DFT results

RPBE predicts that BH3 on unpassivated, bare Ir(111) (coverage 0.98 per nm², intact) (remark: at best metastable, as a reacted form is lower in r2SCAN+rVV10) has a shortest bond from adsorbate B to surface Ir of 2.15 Å.